Computed values

Task: estimate the optB88-vdW//rev-vdW-DF2 result for the loss of one Cl atom from adsorbed Al(CH₃)₃Cl to the Rh(100) surface, leaving Al(CH₃)₃* and Cl* (remark: the same calculation in rev-vdW-DF2 missed its lab check; further bonds break past the saddle).
Answer: activation barrier from the adsorbed reactant 0.34 eV

Q: What does optB88-vdW//rev-vdW-DF2 give for the reaction Si2H6* → SiH3SiH2* + H* on Si-terminated PtSi(011) (axes b < a < c) precovered with 3.8 CH2CHCH2 per nm² (periodic surface cell of 1.58 square nanometres) (remark: the same calculation in rev-vdW-DF2 missed its lab check on clean surfaces' barriers; the saddle has no imaginary mode on a rigid slab; the barrier may be too low, as DFT didn't follow the whole path)?
A: The activation barrier from the adsorbed reactant is 0.70 eV, the reverse activation barrier from the separately adsorbed products is 1.49 eV and the energy of the transition state relative to the gas-phase reactant is 0.18 eV.

Task: estimate the r2SCAN+rVV10//rev-vdW-DF2 result for the reaction chd* → cyclo[CH2CHCHCHCHCH]* + H* on Ir(111) precovered with 1.9 (EtCp) per nm² (1.61 nm² cell, chd: 1,3-cyclohexadiene) (remark: the same calculation in rev-vdW-DF2 missed its lab check on clean surfaces' barriers).
Answer: activation barrier from the adsorbed reactant 0.47 eV

Q: What does optB88-vdW//rev-vdW-DF2 give for the reaction MoO2(acac)2* → MoO2(acac)* + acac* on Mo(110) precovered with 5.7 CH3 per nm² (1.75 nm² cell, acac: acetylacetonate) (remark: the same calculation in rev-vdW-DF2 missed its lab check on clean surfaces' barriers; only an estimate, as no saddle converged)?
A: The activation barrier from the adsorbed reactant is 1.74 eV, the energy of the transition state relative to the gas-phase reactant is -2.41 eV and the energy of the transition state less that on the clean surface, both relative to the gas is 3.50 eV.

Task: estimate the RPBE//rev-vdW-DF2 result for the decomposition of NiCl₂* to NiCl* + Cl* over silicon-terminated NiSi₂(111) with preadsorbed iodine (6.1 atoms/nm²) (periodic surface cell of 1.15 square nanometres) (remark: a bond is so stretched that an adsorbate may be little more than its pieces; further bonds break past the saddle).
Answer: activation barrier from the adsorbed reactant 0.10 eV

Task: estimate the optB88-vdW//rev-vdW-DF2 result for Hf(NH)I₃(a) → HfNI₃(a) + H(a) on HfN(100)-Hf/N (remark: the same calculation in rev-vdW-DF2 missed its lab check).
Answer: activation barrier from the adsorbed reactant 1.76 eV

Q: What does rev-vdW-DF2 give for the decomposition of surface-bound MoCl₄ to surface-bound MoCl₃ and Cl on Si-terminated Mo₃Si(110) bearing an Cl precoverage of 7.4 per nm² (periodic surface cell of 1.35 square nanometres) (remark: this method missed its lab check on clean surfaces' barriers; the layer rearranges into a higher form than its reference, and a lower one may exist)?
A: The activation barrier from the adsorbed reactant is 0.26 eV and the energy of the transition state less that on the clean surface, both relative to the gas is 2.75 eV.

Task: estimate the optB88-vdW//rev-vdW-DF2 result for surface decomposition of SiClCH₃* to SiCH₃* + Cl* on the Si termination of Mo₅Si₃(110) (remark: the same calculation in rev-vdW-DF2 missed its lab check).
Answer: activation barrier from the adsorbed reactant 0.76 eV